DFT results

According to DD-r2SCAN, a substitutional lithium impurity at the zinc site complexed with a fluorine interstitial defect in monoclinic indium gallium zinc oxide (P2/m) (no cation disorder, net spin moment per supercell 4 μB in charge state +2 and 3 μB in charge state +1) (remark: the same atoms are lower as another defect) has a mass-weighted displacement ΔQ between the charge states (+2/+1) of 3.72 amu^½ Å and a largest displacement of an atom between the charge states (+2/+1) of 0.28 Å.

According to r2SCAN on r2SCAN+rVV10 geometries, a surface Hf atom (bonded to 6 O, and to N of the adsorbate; 0.6 Å below the adsorbate-free surface's top heavy atom) beside intact adsorbed HfCp(NMe2)3 on HfO2(001) (monoclinic, clean surface) (0.95 nm⁻² coverage) (remark: the surface is metastable, as it has a lower form; partly dissociated, with a bond stretched by over 18%; a bond of the surface opens) has a Bader charge of Hf (ground state) of 2.62 e and a Bader charge of Hf (with the core hole, counting its charge) of 2.72 e.

At the r2SCAN ΔSCF on r2SCAN+rVV10 geometries level, a surface Si atom (bonded to 3 Si, and to C of the adsorbate; 2.0 Å below the adsorbate-free surface's top heavy atom) beside reacted AlMe2(OiPr) (split into C4H10AlClO (with Cl from the slab, with no bond to the surface) and CH3 (on Si)) on Si(111), with one Cl on each top Si atom (coverage 0.87 per nm²) (remark: its lab check passed, but had no case like this; other products may be lower) shows a core-level Si 2p3/2 binding energy (from the vacuum level of the adsorbate-free surface, calibrated to one measured line) of 105.11 eV, a core-level Si 2p3/2 binding-energy shift (relative to the substrate's own line) of 0.04 eV, an initial-state part of the Si 2p3/2 shift (relative to the substrate's own line) of -0.21 eV and a final-state (screening) part of the Si 2p3/2 shift (relative to the substrate's own line) of 0.25 eV.

According to DFT (r2SCAN), Bi migration by the vacancy mechanism in Ni3Si (Pm-3m) (starting from Bi on Ni's site and a vacancy of Ni, whose lowest pair has Bi moved to Si's site) (remark: this method missed its lab check; an upper bound) has an activation energy of diffusion at a fixed vacancy concentration of 0.58 eV.

At the collision-limit rate theory on ωB97M-V//ωB97X-D3(BJ) level, the reaction of Hf(NH2)3F with NH3 to form Hf(NH2)4 and HF in the gas phase (remark: this method missed its lab check on rates; no saddle was found, and the real rate may be far lower) shows a log10 of an upper bound on the reaction probability per collision (100 °C, high-pressure limit) of -17.2, a log10 of an upper bound on the reaction probability per collision (200 °C, high-pressure limit) of -13.6, a log10 of an upper bound on the reaction probability per collision (300 °C, high-pressure limit) of -11.2 and a log10 of an upper bound on the reaction probability per collision (400 °C, high-pressure limit) of -9.5.

According to PBEsol ΔSCF on r2SCAN geometries, a substitutional scandium impurity at the gallium site complexed with a lithium interstitial defect in wurtzite gallium mononitride (P6_3mc) (charge +1, atom: N with 1 Li at 1.90 Å, 3 Ga at 1.98 to 2.00 Å and 1 Sc at 2.08 Å, 1.9 Å from the defect) (remark: such values missed their lab check) has a core-level N 1s binding-energy shift (relative to the perfect crystal) of 0.17 eV.

At the r2SCAN + T-matrix and Boltzmann transport level, P on Zn's site in ZnTe (F-43m) (charge +1, no free-carrier scattering, 1e20 defects/cm³) (remark: this method missed its lab check on dopants that give free carriers) shows a lattice thermal conductivity at 300 K (with only the defect's mass change) of 17.4 W/(m K).

According to PBEsol ΔSCF on HSE06 geometries, an N atom (bonded to 2 Si at 1.68 to 1.72 Å and 1 Al at 1.86 Å; bonded to the added Al; 2.9 Å into the amorphous Si3N4 from the interface) at a Si dangling bond (backed by three N) with Al in place of the Si (charge -1; spin moment 1 μB; 2.1 Å into the amorphous Si3N4 from the interface) in a stack of SiO2 film on Si3N4 (remark: atoms' shifts narrowly missed their lab check; one small model of the interface; the mean of any spin-split line) has a core-level N 1s binding-energy shift (relative to the same atom without the defect) of -1.54 eV.

At the r2SCAN molecular dynamics level, the N primary knock-on atom (PKA) in boron nitride (hexagonal BN structure, bonded to 3 B, 192-atom cell at 0 K, at r2SCAN+rVV10's lattice, kicked about 3° off [0001], 88° from pointing at a bonded neighbour, on a line that passes 0.2 Å from the B atom 3.2 Å ahead, one trajectory after a recoil of 32.6 eV) shows a potential energy over the perfect crystal's (at 25.64 fs) of 19.91 eV, a potential energy over the perfect crystal's (at 39.73 fs) of 20.88 eV, a potential energy over the perfect crystal's (at 58.74 fs) of 23.01 eV, a potential energy over the perfect crystal's (at 87.69 fs) of 20.46 eV, a potential energy over the perfect crystal's (at 132.08 fs) of 18.94 eV and a potential energy over the perfect crystal's (at 195.69 fs) of 17.93 eV.

At the hybrid DFT (HSE06) level, O_i point defect near the interface of a-Al2O3 on a-In3GaZn2O8 (2.4 Å into the amorphous In3GaZn2O8 layer from interface #1, charge-+2 geometry bonded to 2 Ga + 1 O, charge--2 geometry bonded to 2 Ga + 1 Zn) (remark: one site in one model; its depth differs with its charge; this method missed its lab check) shows an isotropic O-17 hyperfine coupling of the atom with the most spin (charge state -1) of -72.7 MHz.

According to rev-vdW-DF2, an ordered monolayer of the carboxylic acid C13H26O2 (R-COOH → RCOO* + ½ H2, R = dodecyl) on unmodified titanium (0001) (4.49 × 10¹⁴ molecules/cm², 1 per cell) (remark: r2SCAN+rVV10's magnetism here may be an artefact; a carboxylate has bent over, and binds through its carbon too; without spin, though the layer may be magnetic) has a number of gauche bonds in the tails of 0 per cell, a mean number of bonds to the surface of 9 per molecule, a mean bond length from the molecule's O to the surface's Ti of 2.12 Å and a mean bond length from the molecule's C to the surface's Ti of 2.38 Å.

At the r2SCAN with HSE06 band edges level, a substitutional bromine impurity at the oxygen site in hafnium zirconate (P-1) (ordered alloy, host site 2i (neighbors: 1 × Hf, 2 × Zr, 1 × O, ⟨d⟩ = 2.20 Å)) (remark: such peaks were too low in GaN; this method missed its lab check on levels) shows an emission peak if radiative (electron capture at charge +3) of 1.70 eV.

According to PBEsol + Landauer transport, Ti solute at the Σ17(410)[001] STGB in fcc Cu (dopant on Cu site, 3.79 dopant atoms/nm²) (remark: the same calculation in r2SCAN missed its lab check on pure metals' clean boundaries; may not be converged) has a specific resistance added to the clean boundary's of 0.293 fΩ m², a specific resistance of 0.421 fΩ m², a mean electron reflection probability of 32.4 % and a Landauer conductance per area of 0.7701 ×10¹⁵ S/m².

At the DFT (PBEsol) level, the band of the rock of CH3 bonded to C (mixed with the C-C stretch of CH2 bonded to C and Si; wag of CH2 bonded to C and Si; one mode per cell) at the reacting site after the step O-H* + Si(nPr)Cl3 → O-Si(nPr)Cl2* + HCl on OH-terminated amorphous SiO2 (4.1 OH nm⁻²) (simulation cell of 1.5 nm²) (remark: such values missed their lab check in r2SCAN+rVV10; one small patch, and a learned potential made the glass; the product may have lower forms) shows a harmonic wavenumber of 1056 cm-1.

According to RPBE, hexagonal niobium disilicide (P6_222) (C40, [01-10](0001) shear, all other σ_ij = 0) (remark: not checked against measurements) has an engineering shear strain at the peak stress of 20.1 %.

At the harmonic transition-state theory on optB88-vdW//rev-vdW-DF2 level, the reaction Ir(EtCp)(chd)* + O* → Ir(chd)* + cyclo[C(CH2CH3)(O)CHCHCHCH]* on Ir(100) (chd: 1,3-cyclohexadiene) (remark: the same calculation in rev-vdW-DF2 missed its lab check on barriers; DFT didn't follow the whole path) shows a log10 of the backward rate constant in s⁻¹ (300 °C, per site at unit coverages) of -19.0.